DFT results

compound; space group; theory; remark; density of states within about 0.4 eV of the Fermi level [states/eV per atom]
SrSn3; Pm-3m; PBEsol; doubtful; 0.487